Calculated properties

| Crystal | Space group | System | Method | Remark | Result |
|---|---|---|---|---|---|
| bertrandite Be$_{4}$Si$_{2}$O$_{7}$(OH)$_{2}$ | - | - | r2SCAN meta-GGA | without LO-TO splitting | top zone-centre optical mode 3730 cm⁻¹ |
| Y$_{2}$CrO$_{6}$ | #15 | electron carriers | r2SCAN+SOC | The electrons are so heavy that they may hop rather than move in bands, which the calculation assumes | 900 K Seebeck coefficient when doped to 1e+18 carriers per cubic centimeter -860 μV K⁻¹; 900 K Seebeck coefficient when doped to 1e+19 carriers per cubic centimeter -661 μV K⁻¹; 900 K Seebeck coefficient when doped to 1e+20 carriers per cubic centimeter -463 μV K⁻¹; 900 K Seebeck coefficient when doped to 1e+21 carriers per cubic centimeter -268 μV K⁻¹ |
| Sr$_{2}$(SeO$_{4}$)F$_{2}$ | #15 | - | r2SCAN meta-GGA | - | Sr phonon band center 136 cm⁻¹; Se phonon band center 340 cm⁻¹; O phonon band center 444 cm⁻¹; F phonon band center 248 cm⁻¹ |
| SrBi$_{2}$B$_{4}$O$_{10}$ | #2 | hole carriers | HSE06+SOC | - | maximum power factor divided by relaxation time at 300 K 11 ×10¹⁰ W/(m K² s); maximum power factor divided by relaxation time at 600 K 10 ×10¹⁰ W/(m K² s); maximum power factor divided by relaxation time at 900 K 10 ×10¹⁰ W/(m K² s) |
| SrAg$_{2}$SnS$_{4}$ | #23 | - | r2SCAN meta-GGA | - | static dielectric constant κ 14.3 |
| La$_{2}$NSeF | #12 | at 600 K | r2SCAN meta-GGA | - | a-axis phonon thermal conductivity κ$_{ph}$ 1.1 W/m-K; κ$_{L}$ along b 2.5 W/m-K; lattice thermal conductivity along the c axis 1.4 W/m-K |
| AgIn$_{5}$Se$_{8}$ | #111 | - | r2SCAN and r2SCAN+rVV10 | - | electronic contribution to the dielectric constant 7.34; ionic dielectric constant 3.84; real part of the refractive index 2.71; birefringence 0.011; sub-bandgap reflectance 0.212; α$_{el}$ 64.1 Å³ per formula unit |
| ZnWN$_{2}$ | #194 | electron carriers | r2SCAN+SOC | The undoped crystal's own electrons and holes change the coefficient by 10 μV/K or more up to 10¹⁸ per cm³ at 600 K and up to 10¹⁹ at 900 K, and the second set's often at heavier doping and lower temperature too. Those values hang on the gap, and on giving electrons and holes the same relaxation time. r2SCAN usually makes a gap too narrow. HSE06 gives these bands a gap of 0.95 eV | 300 K Seebeck coefficient when doped to 1e+18 carriers per cubic centimeter -554 μV K⁻¹; 300 K Seebeck coefficient when doped to 1e+19 carriers per cubic centimeter -357 μV K⁻¹; 300 K Seebeck coefficient when doped to 1e+20 carriers per cubic centimeter -172 μV K⁻¹; 300 K Seebeck coefficient when doped to 1e+21 carriers per cubic centimeter -50 μV K⁻¹ |
| YAsS$_{3}$ | #40 | - | r2SCAN+rVV10 and r2SCAN | - | electron Fröhlich parameter α$_{e}$ 0.798; polaron binding energy for electrons 29 meV; polaron mass for electrons 0.34 m_e; Fröhlich α (holes) 1.07; hole-polaron binding energy E$_{b}$ 40 meV; m$_{pol}$ (holes) 0.67 m_e |
| AgTiO(AsO4) | C2/c | holes | r2SCAN+SOC | The holes are so heavy that they may hop rather than move in bands, which the calculation assumes | maximum power factor divided by relaxation time at 300 K 11 ×10¹⁰ W/(m K² s); maximum power factor divided by relaxation time at 600 K 11 ×10¹⁰ W/(m K² s); maximum power factor divided by relaxation time at 900 K 9.9 ×10¹⁰ W/(m K² s) |
| argyrodite Li$_{6}$O(PO$_{4}$)Cl | - | - | r2SCAN meta-GGA | has imaginary modes; without LO-TO splitting | top zone-centre optical mode 1040 cm⁻¹ |
| Li3AsO4 | Pmn21 | - | r2SCAN meta-GGA | - | mean longitudinal optical phonon energy 87 meV |
| alpha-Ca$_{2}$P$_{2}$O$_{7}$ | - | electron carriers | r2SCAN+SOC | - | 300 K Seebeck coefficient when doped to 1e+18 carriers per cubic centimeter -409 μV K⁻¹; 300 K Seebeck coefficient when doped to 1e+19 carriers per cubic centimeter -218 μV K⁻¹; 300 K Seebeck coefficient when doped to 1e+20 carriers per cubic centimeter -72 μV K⁻¹ |
| Sr$_{4}$Sb$_{6}$O$_{19}$ | #197 | - | HSE06 hybrid DFT | - | electronic contribution to the dielectric constant 3.29; real part of the refractive index 1.81; birefringence 0.000; sub-bandgap reflectance 0.084; α$_{el}$ 42.7 Å³ per formula unit |
| LiMoS$_{2}$ | #2 | - | r2SCAN+SOC | The undoped crystal's own electrons and holes change the coefficient by 10 μV/K or more up to 10¹⁹ per cm³ at 900 K, and the second set's often at heavier doping and lower temperature too. Those values hang on the gap, and on giving electrons and holes the same relaxation time. r2SCAN usually makes a gap too narrow. HSE06 gives these bands a gap of 1.59 eV | Seebeck coefficient S of the undoped material in its most conductive direction at 600 K -549 μV K⁻¹; Seebeck coefficient S of the undoped material in its most conductive direction at 900 K -260 μV K⁻¹; Seebeck coefficient S of the undoped material at 600 K along the axis of second-highest conductivity -601 μV K⁻¹; Seebeck coefficient S of the undoped material at 900 K along the axis of second-highest conductivity -398 μV K⁻¹; S (undoped, third-best conducting axis, 600 K) -445 μV K⁻¹; S (undoped, third-best conducting axis, 900 K) -298 μV K⁻¹ |
| MgHg2CdTe4 | I-42m | electrons | HSE06+SOC | - | 600 K Seebeck coefficient when doped to 1e+18 carriers per cubic centimeter -271 μV K⁻¹; 600 K Seebeck coefficient when doped to 1e+19 carriers per cubic centimeter -111 μV K⁻¹ |
| Li$_{2}$Si | #166 | - | HSE06+SOC | - | Seebeck coefficient at zero doping and T = 300 K -3 μV K⁻¹; Seebeck coefficient at zero doping and T = 600 K -5 μV K⁻¹; Seebeck coefficient at zero doping and T = 900 K -7 μV K⁻¹ |
| NiPt$_{2}$Se$_{6}$ | #12 | - | r2SCAN+rVV10 | - | Ni phonon band center 239 cm⁻¹; Pt phonon band center 146 cm⁻¹; Se phonon band center 168 cm⁻¹ |
| ZnBeS$_{2}$ | #8 | - | r2SCAN meta-GGA | - | phonon free energy at 50 K 56 meV per atom; phonon free energy at 100 K 54 meV per atom; phonon free energy at 200 K 44 meV per atom; phonon free energy at 298 K 25 meV per atom; phonon free energy at 600 K -70 meV per atom; phonon free energy at 1000 K -254 meV per atom |
| CuNi$_{2}$O$_{4}$ | #227 | - | r2SCAN+U | - | formation enthalpy -0.94 eV atom⁻¹ |
| BiInO3 | R3c | - | HSE06 hybrid DFT | - | electronic contribution to the dielectric constant 5.03; real part of the refractive index 2.24; birefringence 0.068; sub-bandgap reflectance 0.147; α$_{el}$ 9.92 Å³ per formula unit |
| LuBiO$_{3}$ | #161 | - | r2SCAN meta-GGA | signs depend on the cell's orientation | clamped-ion electro-optic coefficient r$_{33}$ -0.74 pm/V; clamped-ion electro-optic coefficient r$_{13}$ -1.32 pm/V; clamped-ion electro-optic coefficient r$_{51}$ -1.36 pm/V; clamped-ion electro-optic coefficient r$_{22}$ -0.67 pm/V |
| LaBiSnO$_{6}$ | #163 | - | r2SCAN meta-GGA | - | electronic contribution to the dielectric constant 4.13; ionic dielectric constant 10.9; real part of the refractive index 2.03; birefringence 0.133; sub-bandgap reflectance 0.116; α$_{el}$ 16.5 Å³ per formula unit |
| AgInSnSe4 | I-4 | - | r2SCAN meta-GGA | - | n$_{o}$ 2.797; refractive index for light polarized along the c axis 2.817 |
| RhBO$_{3}$ | #167 | - | r2SCAN meta-GGA | - | highest polar longitudinal optical phonon frequency 1330 cm⁻¹ |
| ordered MgTe$_{0.25}$Se$_{0.5}$S$_{0.25}$ | #115 | - | r2SCAN+rVV10 | - | S c-axis RMS displacement at 298 K 0.119 Å; rms thermal displacement of S atoms normal to the c axis at 298 K 0.106 Å |
| YBiS$_{3}$ | #11 | - | r2SCAN+rVV10 and r2SCAN | - | electron Fröhlich parameter α$_{e}$ 1.42; polaron binding energy for electrons 49 meV; polaron mass for electrons 0.91 m_e; Fröhlich α (holes) 1.68; hole-polaron binding energy E$_{b}$ 57 meV; mean longitudinal optical phonon energy 34 meV |
| ordered Hg$_{0.25}$Zn$_{0.75}$Te | #31 | - | r2SCAN meta-GGA | - | powder SHG coefficient 49.7 pm/V; largest second-harmonic generation d coefficient for all-parallel polarisations 103 pm/V; Miller δ 0.116 pm/V |
| LaTaO$_{4}$ | #88 | - | r2SCAN meta-GGA | - | highest polar longitudinal optical phonon frequency 806 cm⁻¹ |
| K2ZnGe2O6 | C2221 | holes | HSE06+SOC | - | 300 K Seebeck coefficient when doped to 1e+18 carriers per cubic centimeter 628 μV K⁻¹; 300 K Seebeck coefficient when doped to 1e+19 carriers per cubic centimeter 430 μV K⁻¹; 300 K Seebeck coefficient when doped to 1e+20 carriers per cubic centimeter 240 μV K⁻¹; 300 K Seebeck coefficient when doped to 1e+21 carriers per cubic centimeter 85 μV K⁻¹ |
| NiIrZn2 | P4/mmm | - | r2SCAN meta-GGA | - | electron-phonon coupling parameter λ$_{ep}$ 0.11; relative contribution of the three lowest phonon branches to λ 54 %; T$_{c}$ 0.00 K; anisotropic superconducting transition temperature 0.00 K; renormalized Sommerfeld coefficient γ$_{0}$(1 + λ$_{ep}$) 2.9 mJ/(K² mol of formula units); density of states at the Fermi level for both spins 0.28 per eV per atom |
| TiFeRuSn | #216 | at 300 K | r2SCAN meta-GGA | - | frequency at 50% cumulative lattice thermal conductivity 92 cm⁻¹; frequency at 90% cumulative lattice thermal conductivity 217 cm⁻¹ |